DFT results

We ran r²SCAN+rVV10 on orthorhombic ZnBeBr₄ (I222, orthorhombic) and found that its electron density-of-states effective mass is 0.44 m0, its effective electron mass mn* in the direction of lowest mass is 0.39 m0, its effective electron mass mn* in the direction of largest mass is 0.53 m0, its splitting between the lowest and next conduction bands at the conduction band minimum is 1.27 eV, its valence-band DOS effective mass is 5.78 m0 and its smallest principal effective mass of holes is 1.37 m0.
We ran PET-OMat, anharmonic (SCPH), static frequency at 300 K (on a structure that the potential relaxed and DFT didn't) on rhombohedral Na₂NiF₆ (R-3, rhombohedral) (temperature: 300) and found that its static frequency of the lowest-lying zone-centre optic mode at 300 K by SCPH with a machine-learning interatomic potential is 30 1/cm.
We ran r²SCAN+rVV10 on a (110)-oriented surface of rock-salt potassium chloride and found that its surface formation energy is 0.31 J m⁻². Experimentally, KCl (Fm-3m) has a mean surface energy of 0.11 J/m² (298 K).
We ran r²SCAN+D4, averaged at 300 K on monoclinic LiGe₂As₃ (Cc, monoclinic) and found that its average effective mass of holes is 0.29 m0.
We ran r²SCAN on tetragonal ZrGa (I4₁/amd, tetragonal) and found that its crystal density is 6.96 g/cm3, its atomisation energy per atom is 4.99 eV atom⁻¹ and its total density of states (TDOS) at EF is 0.473 per eV per atom.
We ran r²SCAN+rVV10 on orthorhombic tungsten(VI) dichloride dioxide (Fmm2, orthorhombic) and found that its CBM effective mass is 1.67 m0.
When tetragonal YTe₅ (P4/nmm, tetragonal) (element: Te) is calculated with r²SCAN, the average screening contribution to the Te 3d5/2 shift is 0.24 eV.
When hexagonal NaBaP (P-62m, hexagonal) is calculated with r²SCAN, of the electrons alone, at long wavelengths, the birefringence δ is 0.022 and the refractive index is 2.704.
When rock-salt ScSb (Fm-3m) (wavelength: 633, thickness: 10) is calculated with r²SCAN+rVV10, the C* is 1, the solar absorption efficiency of a flat surface is 55 %, the visible light transmission (VLT) at 10 nm film thickness is 29 %, the width of the photon-energy range with indefinite permittivity is 0.00 eV and the reflectance contrast between polarisations at 633 nm is 0 points.
When orthorhombic LiMg₄In (Amm2, orthorhombic) is calculated with r²SCAN, the electrical resistivity of a square nanowire 8 nm wide at 300 K (r2SCAN) is 16.7 μΩ-cm.
When AuI (Cmme) is calculated with r²SCAN+rVV10, the computed energy gap is 1.32 eV.
When Rb3LuF6 (C2/c) is calculated with r²SCAN, the computed min. direct gap is 6.04 eV.
We ran r²SCAN on Mo3BeC4 (R-3m) and found that its ΔHf is -0.04 eV atom⁻¹.
We ran r²SCAN on tetragonal Li₂CaSi₂ (I4/mmm, tetragonal) and found that its ω_max(Γ) without LO-TO splitting is 479 1/cm, its min. optical phonon freq. is 164 1/cm and its phonon ω_rms is 269 1/cm.
We ran r²SCAN on orthorhombic Mg₄HgIn (Amm2, orthorhombic) and found that its net magnetization is 0.00 μB per atom.
We ran DD-r²SCANH with spin-orbit coupling on orthorhombic RbNaTa₂O₆ (Pmm2, orthorhombic) and found that its bandgap difference (lowest direct − fundamental, DD-r2SCANH) is 0.07 eV.